Simulation summary

compound  case  method  remark  shift of the onset of the O K-edge absorption (relative to the same atom without the defect) [eV]  shift of the centroid of the O K-edge absorption (relative to the same atom without the defect) [eV]
low-density non-crystalline InGaZnO₄ (mass density 4.75 g/cm³)  O atom (neighbours Ga at 1.84 Å (which has 4 O), Ga at 1.90 Å (4 O), In at 2.11 Å (4 O); 2.3 Å from the defect) at an O vacancy (charge +2; the missing O was bonded to 1 In and 2 Ga; nearest metals In at 2.5 Å, Ga at 2.6 Å, Ga at 2.8 Å, Zn at 3.3 Å and Zn at 3.3 Å)  r2SCAN with a full core hole  such values missed their lab check; a learned potential made the glass  -0.21  -0.15